Simulation summary

According to r²SCAN+rVV10, Rb2MnP2S6 (P21/c) has an effective mass of electrons along the crystallographic b axis of 4.8 m0, an electron mass 13° off the c-axis of 6.7 m0 and an electron eff. mass (13° off the (100) normal) of 12 m0.

At the r²SCAN+U level, Cu₂NiGeO₄ (Fmm2, no. 42) shows a ħω_p of 0.88 eV, a v_F,rms of 1.65 ×10⁵ m/s, a bulk resistivity × electron mean free path of 158 ×10⁻¹⁶ Ω m², a lowest Drude plasma frequency of 0.80 eV, a largest principal value of ω_p of 0.97 eV and a ρ × λ (best axis) of 114 ×10⁻¹⁶ Ω m².

According to r2SCAN, V₂Ni₉Ag (P4/mmm, no. 123) has a ħω_p of 2.51 eV, a v_F,rms of 2.95 ×10⁵ m/s, a bulk resistivity × electron mean free path of 26.0 ×10⁻¹⁶ Ω m², a lowest Drude plasma frequency of 1.45 eV, a largest principal value of ω_p of 2.90 eV and a ρ × λ (best axis) of 20.0 ×10⁻¹⁶ Ω m².

At the r²SCAN with spin–orbit coupling level, Na₂PdC₂ (P-3m1, no. 164) shows a valence-band spin splitting of 0.00 meV, a valence-band spin-splitting coefficient α of 0.00 eV Å, a spin-splitting energy ΔE (CB) of 0.00 meV and a spin-splitting parameter α of the conduction band of 0.00 eV Å.

According to r²SCAN+U, Rb6PuI8 (R-3) has an atomic volume of 48.7 A^3/atom.

At the r2SCAN level, Y₂Co₂Zn₃ (C2/m, no. 12) shows an electric field gradient V_zz at Y of 4.77 ×10²¹ V/m², a (V_xx − V_yy)/V_zz at the Y site of 0.42, an electric field gradient V_zz at Co of 3.58 ×10²¹ V/m², a (V_xx − V_yy)/V_zz at the Co site of 0.53, a magnitude of e²qQ/h at the Co site of 36.3 MHz and a frequency of the uppermost Co NQR line of 7.56 MHz.

At the r2SCAN level, RbAgRu₂O₈ (C2/m, no. 12) shows a magnetic moment of 0.17 Bohr magnetons per atom.

According to r2SCAN, Ta₃Ga₂C (P4₁32, no. 213) has a Ta-5d N(E_F) per eV per Ta atom of 0.37, a Ga-4s N(E_F) per eV per Ga atom of 0.018, a Ga-4p N(E_F) per eV per Ga atom of 0.073 and a C-2p N(E_F) per eV per C atom of 0.056.

At the r2SCAN level, Ag₆TeS₂ (C2/c, no. 15) shows an electric field gradient V_zz at Te of -16.6 ×10²¹ V/m², a (V_xx − V_yy)/V_zz at the Te site of 0.81, an electric field gradient V_zz at S of 4.09 ×10²¹ V/m², a (V_xx − V_yy)/V_zz at the S site of 0.99, a magnitude of e²qQ/h at the S site of 6.86 MHz and a frequency of the uppermost S NQR line of 3.95 MHz.

According to r2SCAN, SrPd₃Hf₄O₁₂ (Im-3, no. 204) has a formation energy of -2.72 eV/atom.

According to r2SCAN, Sc₆Rh₅Pt (Cmmm, no. 65) has an imaginary part of the dielectric constant due to interband transitions at 0.5 eV of 78, an imaginary part of the dielectric constant due to interband transitions at 0.75 eV of 41, an imaginary part of the dielectric constant due to interband transitions at 1 eV of 28, an imaginary part of the dielectric constant due to interband transitions at 1.25 eV of 20, an imaginary part of the dielectric constant due to interband transitions at 1.5 eV of 15 and an imaginary part of the dielectric constant due to interband transitions at 2 eV of 9.1.

According to r2SCAN, Cu₂AuSiS₄ (I-42m, no. 121) has a Cu-3d N(E_F) per eV per Cu atom of 0.92, an Au-5d N(E_F) per eV per Au atom of 0.82, a Si-3p N(E_F) per eV per Si atom of 0.061 and a S-3p N(E_F) per eV per S atom of 0.80.